Simulation summary

compound & symmetry & system & theory & remark & result \\
\hline
Si dangling bond (backed by two C and one N) with added H near the interface of nitrided SiO2 on 4H-SiC(11-20) & - & 4H-SiC side, 0.7 Å from interface no. 1 & HISS & one site in one model; a lower structure may be missing; the same calculation in HSE06 missed its lab check & energy of the passivation reaction with atoms taken from or returned to H2 molecules, for a Fermi level in the middle of the 4H-SiC band gap (negative when exothermic) -1.76 eV \\
gas-phase reaction Sn(SiCl3)Cl3 → SnCl3 + SiCl3 & - & - & a collision-limit estimate on ωB97M-V//PBE0-D3(BJ) & not checked against measurements & log10 of the upper limit to the high-pressure-limit rate constant (s⁻¹) at 200 °C -8.5; log10 of the upper limit to the high-pressure-limit rate constant (s⁻¹) at 300 °C -3.5; log10 of the upper limit to the high-pressure-limit rate constant (s⁻¹) at 400 °C -0.1 \\
3C-SiC & - & N at an interstitial site, 3C polytype, charge 0, spin 1/2, about C2v symmetry, nucleus: Si with 1 N at 1.70 Å and 3 C at 1.85 to 1.90 Å, 2.52 Å from the atom with the most spin, mean of 2 alike & PBEsol on HSE06 geometries & - & spin density integrated over the atom's Voronoi cell 0.023 electrons \\
TiN(111) bearing a full monolayer of O on the next N sites, one third of them capped with H, vs. amorphous HfO2 at 6.7 OH/nm² & - & initial uptake of MoO2Cl2 after the inhibitor butanethiol (100 Pa; a full layer wherever it stays), precursor gas at 10 Pa & transition-state theory on r2SCAN+rVV10 (no better than guessing on published processes) & this method missed its lab check on sticking probabilities; first steps on ideal surfaces, not a film's selectivity; one patch of a glass that a learned potential made; the limits are for a further step that takes 1 s or no time; this approach missed its lab check on selectivity; uptake on oxidised TiN is rough & log₁₀ of uptake rate on oxidized TiN over HfO2 (lower limit, 250 °C) -1.5; upper limit of log10 of the uptake rate on oxidised TiN over that on HfO2 at 250 °C 3.6 \\
the reaction CH3CH2CHC* → CH3CHCHC* + H* on Ir(211) & - & - & optB88-vdW//rev-vdW-DF2 & not checked against measurements & ΔE_rxn (species adsorbed separately) -0.47 eV \\
a-InGaZnO4 (low density, 4.75 g/cc) & - & Zn atom (bonded to 4 O; 3.45 Å from the defect) at interstitial H (charge -1; as H on metal; nearest metals Ga at 1.7 Å, Zn at 1.7 Å, Zn at 3.4 Å, In at 3.6 Å and Zn at 3.6 Å) & LAK on r2SCAN geometries & such values missed their lab check; a learned potential made the glass; usually not the lowest form at this charge & ⁶⁷Zn quadrupole coupling constant (C_Q) -27.6 MHz \\
Cu(CH3N(CH3)CH2C(CH3)O)* → Cu* + CH3N(CH3)CH2C(CH3)O* on θ-CuAl2(001) (Al termination) & - & - & RPBE//rev-vdW-DF2 & this method puts whole depositions too far uphill; the surface itself rearranges & ΔE_rxn (species adsorbed separately) -0.22 eV \\
isolated neutral Na–Hf atom pair & - & lowest electronic state found, unrestricted calculation & scalar-relativistic r2SCAN & - & S² expectation value at an internuclear distance of 2 Å 3.80; S² expectation value at an internuclear distance of 2.2 Å 3.81; S² expectation value at an internuclear distance of 2.4 Å 3.81; S² expectation value at an internuclear distance of 2.6 Å 3.89; S² expectation value at an internuclear distance of 2.8 Å 3.89 \\
amorphous multicomponent oxide with In, Ga and Zn cations in a mole ratio of 3:1:2 & - & Ga atom (bonded to 4 O; 2.49 Å from the defect) at an O vacancy holding two H (charge +2; as one H on metal and a hydroxyl; the missing O was bonded to 2 In, 1 Ga and 1 Zn; nearest metals In at 2.0 Å, In at 2.2 Å, Ga at 2.2 Å, Zn at 2.9 Å and Ga at 3.4 Å) & DFT (r2SCAN) & not checked against measurements; a learned potential made the glass; without the cell's charged background, about 0.2 eV higher per unit of positive charge; with the core hole its sign may differ & Ga 1s XPS binding energy shift (initial-state approximation) referenced to the mean of all Ga sites in the defect-free film 0.43 eV; change in the atom's initial-state Ga 1s binding energy on introducing the defect 0.30 eV \\
(111)-oriented polar orthorhombic Hf0.5Zr0.5O2 (space group Pca2_1) between short-circuited (0001)-oriented ruthenium electrodes & - & 6 cation planes thick, ordered alloy, hcp Ru strained to fit the film, abrupt single-domain model, polarization counted from cubic fluorite, with 1/2 F added for each outermost cation at its top interface & LDA on r2SCAN+rVV10 geometries & not checked against measurements; such voltages were far off in lab checks, mostly with the wrong sign & top-minus-bottom electron barrier asymmetry at D = 0, expressed as a voltage -0.02 V \\
ZnO & P63mc & wurtzite-type, sheared along [0001] on (10-10) with the remaining stresses relaxed to zero & DFT (r2SCAN) & past the first instability in r2SCAN & shortest Zn–O bond length at peak stress among bonds present in the unstrained crystal 1.95 angstrom; longest Zn-O distance at maximum stress among pairs that are neighbours in the undeformed lattice 2.07 angstrom \\
N-site Bi substitutional in a freestanding hexagonal BN sheet & - & - & hybrid DFT (HSE06) & such sites, shapes and spins missed their lab check & net spin polarization N_↑ − N_↓ in the +1 charge state 1 μB; shortest Bi–B interatomic distance at charge +1 2.33 angstrom; Bader charge of the Bi atom in charge state +1 0.28 e; net spin polarization N_↑ − N_↓ in the 0 charge state 0.0 μB; shortest Bi–B interatomic distance at charge 0 2.31 angstrom; Bader charge of the Bi atom in charge state 0 0.09 e \\
[Sn(HO2)2(OH)4]2- (solvent: water) & - & octahedral, singlet, ligand bound by 2 O, protonated at O ×2; ligand, in any protonation state: peroxide & ωB97M-V/SMD//B3LYP-D4 with no outer waters & - & IAO net charge q(Sn) 1.89 e; mean q_IAO per HO2 ligand -0.74 e; average IAO charge per hydroxide ligand -0.60 e; IAO partial charge of the most positively charged hydrogen atom 0.382 e \\
hydroxylated alpha-phase Al2O3 (0001) with 15.3 × 10¹⁴ bridging OH groups per cm² & - & F atom (bonded to P; accepting 2 H bonds from O; one of 4 alike) of intact adsorbed PF5, surface coverage 0.73 nm⁻² & r2SCAN on r2SCAN+rVV10 geometries & at best metastable, as a reacted form is lower; a bond of the surface opens & Q_Bader of F (ground state) -0.81 e; Bader charge of F with the core hole (hole charge included) -0.02 e; screening electrons gained by the adsorbate with the core hole (Bader count, which overstates charge transfer) 0.14; range (max − min) of F 1s shifts over like atoms in the initial-state approximation 0.17 eV \\
4H hexagonal CdTiO3 & - & stress-free & HSE06 on r2SCAN+rVV10 geometries & not checked against measurements; the 4H hexagonal cell's phonons weren't tested & relative energy (perovskite = 0) 176.8 meV per formula unit \\
gas-phase reaction Hf(N(CH3)2)3Cp + HOSiH2OSiH2OH → Hf(OSiH2OSiH2OH)(N(CH3)2)2Cp + HN(CH3)2 & - & second reactant: a molecular model of a pair of neighbouring silanols; surface modeled: silica & transition-state theory with Eckart tunneling on r2SCAN-D4//ωB97X-D3(BJ) & not checked against measurements; a proton relay through the neighboring OH wasn't searched, and can be far lower; overstated, as the saddle lies below the reactants & log10(k∞/cm³ molecule⁻¹ s⁻¹) at 100 °C -11.4; log10(k∞/cm³ molecule⁻¹ s⁻¹) at 200 °C -12.9; log10(k∞/cm³ molecule⁻¹ s⁻¹) at 300 °C -13.8; log10(k∞/cm³ molecule⁻¹ s⁻¹) at 400 °C -14.5 \\
Ti & P63/mmc & under [0001] uniaxial tensile stress & RPBE & not checked against measurements; in r2SCAN the structure is unstable, or nearly so, even before it's strained; another distortion may set in much earlier; sensitive to the electronic smearing; earlier instabilities weren't tested & engineering tensile strain at peak stress 42.5 % \\
HfO2 & - & O knock-on, monoclinic baddeleyite structure, axes a < b < c, β = 99°, bonded to 4 Hf, 192-atom cell at 0 K, kicked about 3° off the line of one of its bonds, towards that neighbour, 3° from pointing at a bonded neighbour, 53° from the c axis, on a line that passes 0.1 Å from the Hf atom 2.1 Å ahead & r2SCAN molecular dynamics & - & peak displacement of the struck atom (11.9 eV recoil) 1.23 angstrom; peak displacement of the struck atom (17.2 eV recoil) 1.79 angstrom; peak displacement of the struck atom (20.6 eV recoil) 2.17 angstrom; peak displacement of the struck atom (24.8 eV recoil) 2.79 angstrom; peak displacement of the struck atom (29.7 eV recoil) 3.58 angstrom \\
bare RuAl(110) & - & surface Ru atom (bonded to 6 Al and 4 Ru, and to Cl of the adsorbate; level with the adsorbate-free surface's top heavy atom; one of 2 alike) beside intact adsorbed MoO2Cl2, coverage 1.00 per nm² & r2SCAN on r2SCAN+rVV10 geometries & partly dissociated, with a bond stretched by over 18%; at best metastable, as a reacted form is lower & Q_Bader of Ru (ground state) -1.60 e; Bader charge of Ru with the core hole (hole charge included) -1.44 e \\
rutile SnO2 & - & Si substitutional on Sn, charge +1, spin 1/2, about C2v symmetry, nucleus: Sn with 6 O at 2.05 to 2.14 Å, 4.13 Å from the atom with the most spin, mean of 4 alike & hybrid DFT (HSE06) & - & spin density integrated over the atom's Voronoi cell 0.000 electrons \\
deposition of one formula unit of solid Pt2Si from the gaseous precursors 2 PtCl2(CO)2 + 8 SiHCl3 with 7 SiCl4 + 4 CO + 4 H2 as gaseous by-products & - & - & rev-vdW-DF2 & this method missed its lab check, putting depositions too far uphill & ΔEel for the reaction -2.71 eV; thermodynamic driving force as ΔG of reaction at 200 °C, each gas at 1 bar -5.35 eV; thermodynamic driving force as ΔG of reaction at 300 °C, each gas at 1 bar -5.83 eV; thermodynamic driving force as ΔG of reaction at 400 °C, each gas at 1 bar -6.30 eV \\
epsilon-Au3In & - & (001)-oriented top face, current direction [100], single-crystalline, specularity p = 0, a axis shorter than b & r2SCAN + a Boltzmann size-effect model & not checked against measurements; its bulk resistivity comes from a calculation that missed its lab check & resistivity of a 5 nm wide square wire at 295 K 26.6 μΩ-cm; resistivity of a 10 nm wide square wire at 295 K 17.4 μΩ-cm; resistivity of a 20 nm wide square wire at 295 K 13.0 μΩ-cm \\
Nb & Im-3m & Bi_Nb at the (112) CTB, after a lateral shift from the ideal structure & PBEsol on r2SCAN geometries & not checked against measurements; the reference site may not be converged & E_seg at the site nearest the fault plane, negative for binding -0.049 eV \\
β-Ga2O3 & - & C substitutional on O next to a Ge substitutional on Ga, charge -1, on the O site with 4 Ga at 1.87 to 2.07 Å and the Ga site with 4 O at 1.84 to 1.87 Å, atom: Ga with 1 C at 1.95 Å and 5 O at 1.96 to 2.23 Å, 1.9 Å from the defect & HSE06 ΔSCF on r2SCAN geometries & such values missed their lab check, which had only other elements & Ga 2p XPS chemical shift vs. the equivalent site in the defect-free crystal -1.16 eV; Ga 2p XPS chemical shift vs. the mean of all gallium sites in the defect-free crystal -1.21 eV \\